Relaxed structures from a DFT study of SiH4 adsorbed on Si-terminated CoSi2(111) precovered with 2.7 (Cp) per nm²

They can include metastable forms and reference structures, such as a clean host or a free molecule. Learned potentials proposed many of the starting structures, and made any amorphous part.

A slab (C20Co48H24Si97), relaxed in rev-vdW-DF2 with the first 72 atoms held:
189
Lattice="13.1029 0 0 -6.5515 11.3475 0 0 0 32.5" pbc="T T F"
Si 4.368 0 6
Si 10.919 0 6
Si 1.092 1.891 6
Si 7.643 1.891 6
Si -2.184 3.783 6
Si 4.368 3.783 6
Si 1.092 5.674 6
Si 7.643 5.674 6
Si -2.184 7.565 6
Si 4.368 7.565 6
Si -5.46 9.456 6
Si 1.092 9.456 6
Co 2.184 0 6.772
Co 8.735 0 6.772
Co -1.092 1.891 6.772
Co 5.46 1.891 6.772
Co 2.184 3.783 6.772
Co 8.735 3.783 6.772
Co -1.092 5.674 6.772
Co 5.459 5.674 6.772
Co -4.368 7.565 6.772
Co 2.184 7.565 6.772
Co -1.092 9.456 6.772
Co 5.459 9.456 6.772
Si 0 0 7.544
Si 6.551 0 7.544
Si 3.276 1.891 7.544
Si 9.827 1.891 7.544
Si 0 3.783 7.544
Si 6.551 3.783 7.544
Si -3.276 5.674 7.544
Si 3.276 5.674 7.544
Si 0 7.565 7.544
Si 6.551 7.565 7.544
Si -3.276 9.456 7.544
Si 3.276 9.456 7.544
Si 2.184 0 9.088
Si 8.735 0 9.088
Si -1.092 1.891 9.088
Si 5.46 1.891 9.088
Si 2.184 3.783 9.088
Si 8.735 3.783 9.088
Si -1.092 5.674 9.088
Si 5.459 5.674 9.088
Si -4.368 7.565 9.088
Si 2.184 7.565 9.088
Si -1.092 9.456 9.088
Si 5.459 9.456 9.088
Co 0 0 9.861
Co 6.551 0 9.861
Co 3.276 1.891 9.861
Co 9.827 1.891 9.861
Co 0 3.783 9.861
Co 6.551 3.783 9.861
Co -3.276 5.674 9.861
Co 3.276 5.674 9.861
Co 0 7.565 9.861
Co 6.551 7.565 9.861
Co -3.276 9.456 9.861
Co 3.276 9.456 9.861
Si 4.368 0 10.633
Si 10.919 0 10.633
Si 1.092 1.891 10.633
Si 7.643 1.891 10.633
Si -2.184 3.783 10.633
Si 4.368 3.783 10.633
Si 1.092 5.674 10.633
Si 7.643 5.674 10.633
Si -2.184 7.565 10.633
Si 4.368 7.565 10.633
Si -5.46 9.456 10.633
Si 1.092 9.456 10.633
Si 13.092 0.006 12.182
Si 3.283 1.9 12.178
Si 9.814 1.895 12.167
Si 0.013 3.765 12.184
Si 6.553 3.791 12.172
Si -3.278 5.677 12.173
Si 3.283 5.684 12.179
Si 0 7.568 12.171
Si 6.572 7.583 12.173
Si -3.275 9.448 12.175
Si 3.273 9.465 12.167
Si -0.031 11.346 12.189
Co 7.633 1.886 12.942
Co -2.176 3.78 12.931
Co 4.37 3.794 12.938
Co 1.097 5.67 12.922
Co 4.38 7.576 12.934
Co 1.091 9.464 12.946
Co 4.324 0.002 12.979
Co 10.902 0.012 12.956
Co 1.114 1.874 12.96
Co 7.643 5.681 12.973
Co -2.184 7.567 12.961
Co -5.441 9.491 12.983
Si 5.46 9.467 13.648
Si 8.721 0.007 13.718
Si -1.095 1.895 13.679
Si 5.455 1.897 13.68
Si 2.191 3.79 13.706
Si 8.737 3.778 13.652
Si -1.089 5.673 13.691
Si 5.465 5.688 13.712
Si -4.364 7.571 13.683
Si 2.19 7.573 13.665
Si -1.094 9.454 13.678
Si 2.177 0.004 13.813
Si -2.198 3.811 15.244
Si 4.389 3.817 15.235
Si 1.092 5.704 15.207
Si 10.824 0.029 15.276
Si 1.127 1.878 15.252
Si 7.654 1.889 15.272
Si 7.571 5.688 15.332
Si -2.134 7.492 15.306
Si 4.4 7.568 15.252
Si -5.396 9.485 15.319
Si 1.131 9.477 15.274
Si -2.252 11.319 15.302
Co 8.728 3.789 15.91
Co -4.345 7.559 15.944
Co 2.207 7.583 15.943
Co -1.072 9.444 15.946
Co 5.475 9.478 15.899
Co -1.072 1.931 15.957
Co 5.436 1.895 15.96
Co 2.185 3.8 16.02
Co -1.035 5.619 16.014
Co 8.674 0.019 16.111
Co 5.385 5.674 16.072
Co 2.157 0.025 16.336
Si 12.976 0.024 16.543
Si 6.473 0.001 16.581
Si 3.3 1.97 16.64
Si 3.216 5.702 16.628
Si 9.867 1.962 16.743
Si 0.026 3.766 16.654
Si 6.581 3.752 16.736
Si 0.042 7.598 16.739
Si 6.574 7.618 16.713
Si 3.329 9.427 16.741
Si 9.791 5.668 16.76
Si -3.205 9.345 16.77
C -0.83 5.266 18.07
C 5.221 5.669 18.146
C 8.69 0.025 18.196
C -4.557 10.728 18.316
C 2.488 0.739 18.483
C 6.106 4.468 18.525
C -2.313 5.372 18.48
C -0.175 6.609 18.463
C 6.018 6.933 18.5
C 9.516 1.272 18.561
C 3.002 10.149 18.554
H -5.58 10.45 18.588
H 7.718 0.009 18.718
H 1.794 1.556 18.707
H -0.358 4.461 18.685
H 4.261 5.639 18.7
C -3.443 9.793 18.687
H 0.851 6.51 18.846
H 10.373 4.434 18.881
H 5.43 7.728 18.987
C 3.811 0.626 19.111
H 8.974 2.043 19.134
H 5.581 3.66 19.059
H 2.484 9.364 19.131
C 10.733 0.731 19.212
H -3.688 8.877 19.233
C -2.385 10.663 19.213
C 4.203 10.725 19.204
C 7.243 5.074 19.259
C 7.181 6.426 19.259
H 4.439 1.475 19.377
C -2.323 6.525 19.411
C -1.154 7.207 19.395
H 11.534 1.366 19.598
H 5.02 10.114 19.596
H -1.419 10.301 19.564
H 8.046 4.484 19.706
H 7.918 7.092 19.707
H -3.193 6.801 20.005
H -0.955 8.119 19.959
H 3.495 3.588 20.193
H 1.063 3.522 20.256
H 2.237 5.638 20.548
Si 2.28 4.173 20.824
H 2.321 3.944 22.295

A slab (C20Co48H24Si97), relaxed in rev-vdW-DF2 with the first 72 atoms held:
189
Lattice="13.1029 0 0 -6.5515 11.3475 0 0 0 32.5" pbc="T T F"
Si 4.368 0 6
Si 10.919 0 6
Si 1.092 1.891 6
Si 7.643 1.891 6
Si -2.184 3.783 6
Si 4.368 3.783 6
Si 1.092 5.674 6
Si 7.643 5.674 6
Si -2.184 7.565 6
Si 4.368 7.565 6
Si -5.46 9.456 6
Si 1.092 9.456 6
Co 2.184 0 6.772
Co 8.735 0 6.772
Co -1.092 1.891 6.772
Co 5.46 1.891 6.772
Co 2.184 3.783 6.772
Co 8.735 3.783 6.772
Co -1.092 5.674 6.772
Co 5.459 5.674 6.772
Co -4.368 7.565 6.772
Co 2.184 7.565 6.772
Co -1.092 9.456 6.772
Co 5.459 9.456 6.772
Si 0 0 7.544
Si 6.551 0 7.544
Si 3.276 1.891 7.544
Si 9.827 1.891 7.544
Si 0 3.783 7.544
Si 6.551 3.783 7.544
Si -3.276 5.674 7.544
Si 3.276 5.674 7.544
Si 0 7.565 7.544
Si 6.551 7.565 7.544
Si -3.276 9.456 7.544
Si 3.276 9.456 7.544
Si 2.184 0 9.088
Si 8.735 0 9.088
Si -1.092 1.891 9.088
Si 5.46 1.891 9.088
Si 2.184 3.783 9.088
Si 8.735 3.783 9.088
Si -1.092 5.674 9.088
Si 5.459 5.674 9.088
Si -4.368 7.565 9.088
Si 2.184 7.565 9.088
Si -1.092 9.456 9.088
Si 5.459 9.456 9.088
Co 0 0 9.861
Co 6.551 0 9.861
Co 3.276 1.891 9.861
Co 9.827 1.891 9.861
Co 0 3.783 9.861
Co 6.551 3.783 9.861
Co -3.276 5.674 9.861
Co 3.276 5.674 9.861
Co 0 7.565 9.861
Co 6.551 7.565 9.861
Co -3.276 9.456 9.861
Co 3.276 9.456 9.861
Si 4.368 0 10.633
Si 10.919 0 10.633
Si 1.092 1.891 10.633
Si 7.643 1.891 10.633
Si -2.184 3.783 10.633
Si 4.368 3.783 10.633
Si 1.092 5.674 10.633
Si 7.643 5.674 10.633
Si -2.184 7.565 10.633
Si 4.368 7.565 10.633
Si -5.46 9.456 10.633
Si 1.092 9.456 10.633
Si 3.28 1.895 12.171
Si 9.805 1.908 12.168
Si 0.006 3.806 12.169
Si 6.576 3.809 12.182
Si -3.267 5.673 12.175
Si 3.284 5.667 12.175
Si -0.023 7.561 12.184
Si 6.534 7.577 12.172
Si -3.268 9.485 12.181
Si 3.274 9.454 12.171
Si -6.536 11.326 12.174
Si 0.01 11.341 12.178
Co 10.92 0.011 12.898
Co 1.09 1.888 12.903
Co -2.182 3.789 12.936
Co 4.393 3.764 12.948
Co -2.221 7.574 12.943
Co 4.387 0.036 12.967
Co 7.615 1.905 12.997
Co 1.105 5.702 12.991
Co 7.67 5.715 12.951
Co 4.343 7.569 12.976
Co -5.443 9.439 12.993
Co 1.098 9.43 12.954
Si -1.091 1.899 13.649
Si 2.189 3.779 13.633
Si 2.185 11.346 13.636
Si 2.192 0.012 13.685
Si 8.743 3.8 13.688
Si -1.095 5.679 13.688
Si 5.471 5.679 13.657
Si -1.096 9.46 13.68
Si 5.449 9.465 13.66
Si 5.461 1.896 13.809
Si -4.366 7.568 13.8
Si 2.187 7.568 13.803
Si 10.908 0.049 15.17
Si 1.068 1.904 15.177
Si -2.147 3.727 15.244
Si -2.23 7.562 15.24
Si 4.409 0.043 15.276
Si 7.569 1.89 15.338
Si 4.398 3.751 15.253
Si 1.138 5.732 15.332
Si 7.669 5.733 15.264
Si 4.314 7.56 15.293
Si 1.099 9.42 15.259
Si 7.666 9.377 15.31
Co 8.715 0.011 15.896
Co 2.189 3.791 15.894
Co 5.467 5.672 15.918
Co 5.456 9.489 15.929
Co -1.064 1.853 15.981
Co 8.725 3.786 15.963
Co -1.072 5.688 15.97
Co -1.102 9.45 15.966
Co -4.371 11.328 15.975
Co 5.414 1.889 16.334
Co 8.75 7.528 16.343
Co 2.203 7.605 16.322
Si 3.125 1.906 16.564
Si 6.571 3.856 16.611
Si -3.188 5.551 16.602
Si -0.07 7.585 16.643
Si -3.236 9.494 16.622
Si 3.333 9.607 16.554
Si -6.542 11.342 16.58
Si 9.784 1.888 16.703
Si 0.034 3.821 16.704
Si 3.345 5.581 16.733
Si 6.43 7.567 16.724
Si 0.049 11.247 16.751
C -0.869 1.506 18.055
C 5.258 1.14 18.316
C 8.176 7.097 18.312
C 2.948 7.374 18.287
C 10.741 1.625 18.428
C -0.223 2.859 18.43
H 4.238 0.791 18.496
C 5.677 2.509 18.51
C 1.548 7.686 18.49
H 3.752 8.094 18.463
C -3.985 8.192 18.494
H 8.424 6.063 18.571
C 6.407 0.252 18.697
H -0.407 0.707 18.677
H 4.957 3.306 18.711
C 3.158 5.942 18.678
C 6.805 7.61 18.664
H 1.215 8.707 18.699
H -2.941 7.989 18.757
H 10.326 0.699 18.852
H 0.786 2.754 18.855
C 6.999 2.459 19.14
C 0.95 6.516 19.143
C -4.746 9.296 19.097
C 7.414 1.164 19.244
C 1.874 5.519 19.247
H 4.085 5.668 19.197
H 6.125 6.945 19.209
C 7.039 8.963 19.184
H -0.359 10.661 19.219
C 10.692 2.825 19.294
C -1.239 3.502 19.295
H 7.57 3.341 19.427
H -0.095 6.455 19.442
H -4.317 10.261 19.366
H 6.241 9.62 19.532
H 8.376 0.835 19.635
H 1.694 4.524 19.651
H 9.786 3.157 19.803
H -1.074 4.452 19.802
H 3.712 10.095 20.093
H 3.58 8.014 21.347
Si 3.153 9.441 21.315
H 1.665 9.526 21.27
H 3.658 10.149 22.525

A slab (C20Co48H24Si97), relaxed in rev-vdW-DF2 with the first 72 atoms held:
189
Lattice="13.1029 0 0 -6.5515 11.3475 0 0 0 32.5" pbc="T T F"
Si 4.368 0 6
Si 10.919 0 6
Si 1.092 1.891 6
Si 7.643 1.891 6
Si -2.184 3.783 6
Si 4.368 3.783 6
Si 1.092 5.674 6
Si 7.643 5.674 6
Si -2.184 7.565 6
Si 4.368 7.565 6
Si -5.46 9.456 6
Si 1.092 9.456 6
Co 2.184 0 6.772
Co 8.735 0 6.772
Co -1.092 1.891 6.772
Co 5.46 1.891 6.772
Co 2.184 3.783 6.772
Co 8.735 3.783 6.772
Co -1.092 5.674 6.772
Co 5.459 5.674 6.772
Co -4.368 7.565 6.772
Co 2.184 7.565 6.772
Co -1.092 9.456 6.772
Co 5.459 9.456 6.772
Si 0 0 7.544
Si 6.551 0 7.544
Si 3.276 1.891 7.544
Si 9.827 1.891 7.544
Si 0 3.783 7.544
Si 6.551 3.783 7.544
Si -3.276 5.674 7.544
Si 3.276 5.674 7.544
Si 0 7.565 7.544
Si 6.551 7.565 7.544
Si -3.276 9.456 7.544
Si 3.276 9.456 7.544
Si 2.184 0 9.088
Si 8.735 0 9.088
Si -1.092 1.891 9.088
Si 5.46 1.891 9.088
Si 2.184 3.783 9.088
Si 8.735 3.783 9.088
Si -1.092 5.674 9.088
Si 5.459 5.674 9.088
Si -4.368 7.565 9.088
Si 2.184 7.565 9.088
Si -1.092 9.456 9.088
Si 5.459 9.456 9.088
Co 0 0 9.861
Co 6.551 0 9.861
Co 3.276 1.891 9.861
Co 9.827 1.891 9.861
Co 0 3.783 9.861
Co 6.551 3.783 9.861
Co -3.276 5.674 9.861
Co 3.276 5.674 9.861
Co 0 7.565 9.861
Co 6.551 7.565 9.861
Co -3.276 9.456 9.861
Co 3.276 9.456 9.861
Si 4.368 0 10.633
Si 10.919 0 10.633
Si 1.092 1.891 10.633
Si 7.643 1.891 10.633
Si -2.184 3.783 10.633
Si 4.368 3.783 10.633
Si 1.092 5.674 10.633
Si 7.643 5.674 10.633
Si -2.184 7.565 10.633
Si 4.368 7.565 10.633
Si -5.46 9.456 10.633
Si 1.092 9.456 10.633
Si 6.542 0 12.189
Si 13.097 -0.001 12.187
Si 3.277 1.891 12.174
Si 9.827 1.884 12.166
Si 0.009 3.77 12.168
Si 6.557 3.782 12.169
Si 3.286 5.668 12.182
Si 9.814 5.674 12.186
Si 0.008 7.571 12.181
Si 6.553 7.564 12.172
Si 3.276 9.448 12.173
Si -3.283 9.47 12.17
Co 7.655 1.888 12.946
Co -2.18 3.781 12.936
Co 1.096 5.672 12.931
Co -2.183 7.577 12.916
Co 1.097 9.457 12.95
Co 4.354 -0.001 12.975
Co 1.099 1.886 12.966
Co 4.379 3.781 12.951
Co 7.635 5.673 12.978
Co 4.371 7.559 12.953
Co -5.452 9.462 12.957
Co 4.354 11.341 12.96
Si -1.092 5.677 13.644
Si 2.174 0.007 13.748
Si 5.468 1.894 13.663
Si 12.008 1.89 13.655
Si 2.191 3.781 13.68
Si 8.74 3.777 13.667
Si 5.461 5.673 13.731
Si -4.364 7.569 13.668
Si 2.19 7.565 13.692
Si 5.463 9.45 13.663
Si -1.092 9.459 13.684
Si 2.175 11.345 13.724
Si 1.072 5.665 15.243
Si -2.172 7.576 15.221
Si 4.271 0.012 15.305
Si 1.107 1.911 15.317
Si 7.68 1.877 15.273
Si -2.156 3.798 15.268
Si 4.393 3.812 15.276
Si 7.589 5.683 15.326
Si 4.392 7.546 15.28
Si -5.426 9.489 15.285
Si 1.108 9.452 15.27
Si 4.272 11.341 15.288
Co 5.469 1.907 15.924
Co 12.001 1.89 15.912
Co 8.754 3.782 15.933
Co -1.092 5.701 15.914
Co -4.345 7.585 15.936
Co 5.466 9.45 15.925
Co 2.189 3.788 15.955
Co 2.184 7.567 15.984
Co -1.097 9.461 15.969
Co 5.417 5.679 16.115
Co 2.115 11.324 16.118
Co 2.12 0.03 16.157
Si 6.47 0.019 16.559
Si 13.007 0.003 16.564
Si -3.273 5.688 16.581
Si 3.211 5.674 16.597
Si -0.005 7.563 16.64
Si 9.855 1.926 16.733
Si 6.591 3.74 16.745
Si 6.597 7.62 16.743
Si 3.328 1.96 16.775
Si -0.024 3.815 16.762
Si -3.247 9.417 16.759
Si 3.321 9.408 16.756
C 2.154 0.089 18.246
C 5.468 5.68 18.203
C 2.124 11.294 18.207
C 9.501 1.193 18.553
C 3.046 1.284 18.609
C 6.307 4.446 18.566
C 6.307 6.917 18.561
C 2.986 10.076 18.578
C -3.597 10.174 18.571
H 4.487 5.679 18.704
H 1.15 11.281 18.723
H 1.176 0.12 18.753
C -0.106 3.842 18.761
H 0.265 2.833 19.002
H 10.749 3.54 19.009
H 8.955 1.967 19.119
H 1.779 5.06 19.113
H 2.471 9.283 19.143
H -4.147 9.399 19.131
C 4.254 0.674 19.212
C 10.718 0.661 19.213
H 2.57 2.077 19.208
H 5.784 3.682 19.166
C -1.487 4.172 19.185
C 0.702 4.984 19.242
C 7.536 5.006 19.181
C 7.535 6.359 19.177
H 5.786 7.684 19.158
C -2.35 10.669 19.198
C 4.185 10.655 19.224
H 8.353 6.982 19.544
H -1.556 10.005 19.546
H 5.094 1.262 19.587
H 11.51 1.298 19.609
H 8.354 4.386 19.555
H 5 10.047 19.624
C -1.488 5.412 19.76
C -0.132 5.919 19.79
H -2.366 5.947 20.123
H 0.168 6.888 20.188
H 3.074 7.119 20.241
H 3.73 4.927 21.068
Si 3.629 6.375 21.41
H 4.985 6.906 21.726
H 2.73 6.553 22.584

A slab (C20Co48H24Si97), relaxed in rev-vdW-DF2 with the first 72 atoms held:
189
Lattice="13.1029 0 0 -6.5515 11.3475 0 0 0 32.5" pbc="T T F"
Si 4.368 0 6
Si 10.919 0 6
Si 1.092 1.891 6
Si 7.643 1.891 6
Si -2.184 3.783 6
Si 4.368 3.783 6
Si 1.092 5.674 6
Si 7.643 5.674 6
Si -2.184 7.565 6
Si 4.368 7.565 6
Si -5.46 9.456 6
Si 1.092 9.456 6
Co 2.184 0 6.772
Co 8.735 0 6.772
Co -1.092 1.891 6.772
Co 5.46 1.891 6.772
Co 2.184 3.783 6.772
Co 8.735 3.783 6.772
Co -1.092 5.674 6.772
Co 5.459 5.674 6.772
Co -4.368 7.565 6.772
Co 2.184 7.565 6.772
Co -1.092 9.456 6.772
Co 5.459 9.456 6.772
Si 0 0 7.544
Si 6.551 0 7.544
Si 3.276 1.891 7.544
Si 9.827 1.891 7.544
Si 0 3.783 7.544
Si 6.551 3.783 7.544
Si -3.276 5.674 7.544
Si 3.276 5.674 7.544
Si 0 7.565 7.544
Si 6.551 7.565 7.544
Si -3.276 9.456 7.544
Si 3.276 9.456 7.544
Si 2.184 0 9.088
Si 8.735 0 9.088
Si -1.092 1.891 9.088
Si 5.46 1.891 9.088
Si 2.184 3.783 9.088
Si 8.735 3.783 9.088
Si -1.092 5.674 9.088
Si 5.459 5.674 9.088
Si -4.368 7.565 9.088
Si 2.184 7.565 9.088
Si -1.092 9.456 9.088
Si 5.459 9.456 9.088
Co 0 0 9.861
Co 6.551 0 9.861
Co 3.276 1.891 9.861
Co 9.827 1.891 9.861
Co 0 3.783 9.861
Co 6.551 3.783 9.861
Co -3.276 5.674 9.861
Co 3.276 5.674 9.861
Co 0 7.565 9.861
Co 6.551 7.565 9.861
Co -3.276 9.456 9.861
Co 3.276 9.456 9.861
Si 4.368 0 10.633
Si 10.919 0 10.633
Si 1.092 1.891 10.633
Si 7.643 1.891 10.633
Si -2.184 3.783 10.633
Si 4.368 3.783 10.633
Si 1.092 5.674 10.633
Si 7.643 5.674 10.633
Si -2.184 7.565 10.633
Si 4.368 7.565 10.633
Si -5.46 9.456 10.633
Si 1.092 9.456 10.633
Si 3.279 1.894 12.171
Si 9.803 1.906 12.169
Si 0.004 3.806 12.168
Si 6.575 3.807 12.182
Si -3.27 5.672 12.175
Si 3.282 5.666 12.175
Si -0.024 7.559 12.184
Si 6.532 7.575 12.173
Si -3.27 9.484 12.181
Si 3.272 9.451 12.171
Si -6.538 11.325 12.174
Si 0.01 11.34 12.178
Co 10.918 0.008 12.897
Co 1.089 1.887 12.902
Co -2.185 3.788 12.934
Co 4.392 3.763 12.948
Co -2.223 7.572 12.942
Co 4.386 0.035 12.965
Co 7.614 1.903 12.997
Co 1.104 5.701 12.992
Co 7.668 5.713 12.951
Co 4.34 7.567 12.979
Co -5.445 9.437 12.993
Co 1.097 9.428 12.955
Si -1.094 1.897 13.646
Si 2.188 3.777 13.632
Si 2.184 11.344 13.636
Si 2.191 0.011 13.684
Si 8.741 3.798 13.69
Si -1.097 5.678 13.686
Si 5.469 5.677 13.657
Si -1.098 9.458 13.679
Si 5.448 9.463 13.662
Si 5.46 1.895 13.809
Si -4.369 7.566 13.801
Si 2.185 7.566 13.805
Si 10.904 0.045 15.168
Si 1.066 1.902 15.175
Si -2.151 3.726 15.242
Si -2.233 7.559 15.24
Si 4.406 0.04 15.274
Si 7.568 1.888 15.339
Si 4.396 3.749 15.254
Si 1.136 5.732 15.334
Si 7.666 5.729 15.265
Si 4.309 7.56 15.298
Si 1.097 9.416 15.26
Si 7.664 9.375 15.311
Co 8.712 0.007 15.896
Co 2.186 3.79 15.892
Co 5.464 5.67 15.919
Co 5.454 9.489 15.931
Co -1.069 1.853 15.972
Co 8.723 3.782 15.967
Co -1.076 5.687 15.968
Co -1.106 9.446 15.964
Co -4.373 11.327 15.974
Co 5.411 1.886 16.334
Co 8.748 7.524 16.343
Co 2.199 7.605 16.331
Si 3.122 1.905 16.562
Si 6.568 3.853 16.613
Si -3.189 5.548 16.603
Si -0.073 7.583 16.646
Si -3.238 9.492 16.62
Si 3.331 9.603 16.562
Si -6.545 11.344 16.579
Si 9.783 1.882 16.706
Si 0.029 3.818 16.697
Si 3.342 5.58 16.733
Si 6.429 7.565 16.722
Si 0.045 11.243 16.748
C 12.236 1.485 18.043
C 5.257 1.126 18.311
C 8.167 7.088 18.313
C 2.92 7.379 18.304
C 10.745 1.595 18.429
C -0.227 2.842 18.414
H 4.237 0.773 18.484
C 5.671 2.495 18.514
C 1.513 7.666 18.497
H 3.705 8.111 18.512
C -3.989 8.176 18.495
H 8.408 6.05 18.563
C 6.405 0.24 18.694
H -0.398 0.695 18.672
H 4.948 3.291 18.715
C 3.148 5.943 18.676
C 6.799 7.608 18.663
H 1.171 8.68 18.725
H 10.333 0.663 18.844
H 0.79 2.742 18.822
H -2.945 7.972 18.753
C 6.992 2.445 19.146
C 0.928 6.478 19.131
C -4.744 9.285 19.095
C 7.409 1.151 19.248
C 1.866 5.495 19.231
H 4.074 5.675 19.2
H 6.113 6.946 19.206
C 7.039 8.96 19.183
H -0.363 10.646 19.212
C 10.701 2.787 19.307
C -1.236 3.471 19.298
H 7.562 3.327 19.437
H -0.119 6.398 19.42
H -4.309 10.25 19.355
H 6.244 9.621 19.532
H 8.368 0.821 19.644
H 1.698 4.493 19.622
H 9.799 3.109 19.83
H -1.069 4.418 19.813
H 2.553 1.47 20.041
H 0.449 0.692 20.979
Si 1.722 1.408 21.28
H 1.422 2.794 21.738
H 2.471 0.675 22.339

A slab (C20Co48H24Si97), relaxed in rev-vdW-DF2 with the first 72 atoms held:
189
Lattice="13.1029 0 0 -6.5515 11.3475 0 0 0 32.5" pbc="T T F"
Si 4.368 0 6
Si 10.919 0 6
Si 1.092 1.891 6
Si 7.643 1.891 6
Si -2.184 3.782 6
Si 4.368 3.782 6
Si 1.092 5.674 6
Si 7.643 5.674 6
Si -2.184 7.565 6
Si 4.368 7.565 6
Si -5.46 9.456 6
Si 1.092 9.456 6
Co 2.184 0 6.772
Co 8.735 0 6.772
Co -1.092 1.891 6.772
Co 5.46 1.891 6.772
Co 2.184 3.782 6.772
Co 8.735 3.782 6.772
Co -1.092 5.674 6.772
Co 5.46 5.674 6.772
Co -4.368 7.565 6.772
Co 2.184 7.565 6.772
Co -1.092 9.456 6.772
Co 5.46 9.456 6.772
Si 0 0 7.544
Si 6.552 0 7.544
Si 3.276 1.891 7.544
Si 9.827 1.891 7.544
Si 0 3.782 7.544
Si 6.552 3.782 7.544
Si -3.276 5.674 7.544
Si 3.276 5.674 7.544
Si 0 7.565 7.544
Si 6.552 7.565 7.544
Si -3.276 9.456 7.544
Si 3.276 9.456 7.544
Si 2.184 0 9.088
Si 8.735 0 9.088
Si -1.092 1.891 9.088
Si 5.46 1.891 9.088
Si 2.184 3.782 9.088
Si 8.735 3.782 9.088
Si -1.092 5.674 9.088
Si 5.46 5.674 9.088
Si -4.368 7.565 9.088
Si 2.184 7.565 9.088
Si -1.092 9.456 9.088
Si 5.46 9.456 9.088
Co 0 0 9.86
Co 6.552 0 9.86
Co 3.276 1.891 9.86
Co 9.827 1.891 9.86
Co 0 3.782 9.86
Co 6.552 3.782 9.86
Co -3.276 5.674 9.86
Co 3.276 5.674 9.86
Co 0 7.565 9.86
Co 6.552 7.565 9.86
Co -3.276 9.456 9.86
Co 3.276 9.456 9.86
Si 4.368 0 10.633
Si 10.919 0 10.633
Si 1.092 1.891 10.633
Si 7.643 1.891 10.633
Si -2.184 3.782 10.633
Si 4.368 3.782 10.633
Si 1.092 5.674 10.633
Si 7.643 5.674 10.633
Si -2.184 7.565 10.633
Si 4.368 7.565 10.633
Si -5.46 9.456 10.633
Si 1.092 9.456 10.633
Si 3.282 1.895 12.171
Si 9.805 1.907 12.168
Si 0.007 3.807 12.168
Si 6.577 3.808 12.182
Si -3.267 5.673 12.175
Si 3.285 5.667 12.175
Si -0.021 7.561 12.184
Si 6.534 7.576 12.173
Si -3.268 9.485 12.18
Si 3.275 9.453 12.171
Si -6.536 11.326 12.174
Si 0.012 11.341 12.178
Co 10.92 0.01 12.898
Co 1.091 1.888 12.902
Co -2.182 3.789 12.935
Co 4.395 3.765 12.948
Co -2.22 7.574 12.941
Co 4.389 0.036 12.966
Co 7.616 1.904 12.997
Co 1.106 5.702 12.993
Co 7.67 5.715 12.951
Co 4.343 7.568 12.979
Co -5.442 9.438 12.993
Co 1.1 9.429 12.956
Si -1.091 1.898 13.647
Si 2.19 3.779 13.633
Si 2.186 11.346 13.637
Si 2.194 0.012 13.684
Si 8.743 3.799 13.689
Si -1.095 5.679 13.686
Si 5.472 5.679 13.658
Si -1.095 9.46 13.679
Si 5.45 9.465 13.662
Si 5.463 1.896 13.809
Si -4.365 7.567 13.8
Si 2.188 7.568 13.806
Si 10.909 0.048 15.17
Si 1.07 1.904 15.176
Si -2.146 3.727 15.243
Si -2.227 7.562 15.238
Si 4.411 0.043 15.274
Si 7.572 1.89 15.339
Si 4.401 3.752 15.254
Si 1.141 5.735 15.335
Si 7.671 5.732 15.264
Si 4.314 7.562 15.298
Si 1.102 9.419 15.261
Si 7.668 9.376 15.31
Co 8.717 0.01 15.898
Co 2.191 3.793 15.893
Co 5.469 5.673 15.92
Co 5.459 9.491 15.931
Co -1.063 1.853 15.976
Co 8.728 3.784 15.965
Co -1.071 5.689 15.968
Co -1.1 9.45 15.964
Co -4.368 11.329 15.973
Co 5.416 1.889 16.333
Co 8.755 7.526 16.34
Co 2.205 7.608 16.333
Si 3.127 1.907 16.562
Si 6.573 3.856 16.613
Si -3.185 5.55 16.6
Si -0.068 7.585 16.646
Si -3.233 9.494 16.62
Si 3.336 9.606 16.562
Si -6.539 11.344 16.577
Si 9.787 1.886 16.708
Si 0.034 3.822 16.698
Si 3.347 5.582 16.734
Si 6.436 7.568 16.724
Si 0.05 11.247 16.749
C -0.867 1.505 18.045
C 5.259 1.13 18.312
C 8.184 7.093 18.309
C 2.94 7.38 18.305
C 10.745 1.615 18.433
C -0.225 2.859 18.419
H 4.239 0.777 18.485
C 5.674 2.499 18.515
C 1.537 7.675 18.505
H 3.732 8.108 18.502
C -3.971 8.185 18.486
H 8.428 6.059 18.567
C 6.407 0.244 18.696
H -0.396 0.708 18.664
H 4.951 3.295 18.714
C 3.161 5.943 18.678
C 6.817 7.613 18.663
H -2.927 7.979 18.745
H 1.198 8.691 18.725
H 0.79 2.757 18.832
H 10.336 0.685 18.857
C 6.994 2.45 19.147
C 0.946 6.493 19.141
C -4.726 9.293 19.09
C 7.411 1.156 19.25
C 1.878 5.503 19.239
H 4.088 5.67 19.197
H 6.136 6.951 19.21
C 7.058 8.966 19.182
H -0.36 10.65 19.213
C 10.7 2.813 19.304
C -1.235 3.495 19.296
H -4.29 10.257 19.349
H 7.563 3.332 19.438
H -0.1 6.42 19.433
H 6.264 9.627 19.533
H 8.37 0.826 19.645
H 1.705 4.503 19.632
H 9.797 3.139 19.822
H -1.069 4.444 19.806
H 2.549 1.44 20.084
H 0.406 0.69 20.957
Si 1.679 1.388 21.297
H 1.384 2.777 21.748
H 2.384 0.644 22.378
